{"compound": "trigonal Ca6N3Br2F", "space_group": "P-3m1, trigonal", "method": "r²SCAN+SOC", "magnitude of the valence-band spin splitting [meV]": 0.00, "valence-band linear Rashba/Dresselhaus spin-splitting coefficient [eV Å]": 0.00, "conduction-band spin splitting Δc [meV]": 0.00, "conduction band spin splitting parameter αc [eV Å]": 0.00}
{"compound": "orthorhombic intermetallic Cr5Rh6Sn", "space_group": "Immm, orthorhombic", "method": "DFT-r2SCAN", "average atomic basin volume of chromium from Bader analysis [Å³]": 10.5, "average atomic basin volume of rhodium from Bader analysis [Å³]": 17.0, "average atomic basin volume of tin from Bader analysis [Å³]": 15.4}
{"compound": "cubic intermetallic TiCuZn2", "space_group": "F-43m, cubic", "method": "DFT-r2SCAN", "shortest Cu–Zn distance [Å]": 2.61, "shortest Ti–Cu distance [Å]": 2.61, "shortest Ti–Zn distance [Å]": 2.61}
{"compound": "tetragonal CsMg4AsP2", "space_group": "P4/mmm, tetragonal", "method": "r²SCAN+SOC", "magnitude of the valence-band spin splitting [meV]": 0.00, "valence-band linear Rashba/Dresselhaus spin-splitting coefficient [eV Å]": 0.00, "conduction-band spin splitting Δc [meV]": 0.00, "conduction band spin splitting parameter αc [eV Å]": 0.00}
{"compound": "tetragonal intermetallic Pt5GaSn", "space_group": "P4/mmm, tetragonal", "method": "DFT-r2SCAN", "real part of the relative permittivity at 633 nm": -4.6, "ε2 at 633 nm": 29}
{"compound": "orthorhombic nickel plutonium hafnium sulfide (NiPu2HfS5)", "space_group": "Cmc21, orthorhombic", "method": "DFT-r2SCAN", "bare plasma frequency ωpl [eV]": 0.20, "Fermi velocity vF (rms) [×10⁵ m/s]": 0.88, "min. plasma freq. [eV]": 0.10, "ħω_p (max) [eV]": 0.28, "resistivity × MFP along the best axis [×10⁻¹⁶ Ω m²]": 691, "spin polarization of the current [%]": 43}
{"compound": "orthorhombic calcium uranium oxide (CaU2O6)", "space_group": "Immm, orthorhombic", "method": "r²SCAN+U shifted to the HSE06 gap", "n∞": 2.24, "ε_inf": 5.03, "n(589 nm)": 2.33, "static electronic birefringence": 0.228, "Δn at 589 nm": 0.245, "direct absorption onset at α = 1 μm⁻¹ [eV]": 2.87}
{"compound": "tetragonal vanadium nickel germanide (V2NiGe)", "space_group": "P4/mmm, tetragonal", "method": "DFT-r2SCAN", "remark": "With all its spins parallel, the crystal lies 58 meV per spin above this order in r2SCAN, which is far less than in the model. So its spins don't follow the model, and none of these values can be relied on", "θCW [K]": -916}